Calculated properties

With optB88-vdW, we obtain for PtSeTe in P-3m1 (P-3m1 order with 25% unlike pairs) (remark: doubtful: it includes the strain energy of another functional's geometry) an E_rel (reference: P-3m1 ordering, 50% unlike pairs) of 8.837 meV atom⁻¹.